{"compound": "orthorhombic CoNi5", "space_group": "Amm2, #38", "method": "HSE03", "calculated band gap Eg [eV]": 0.00}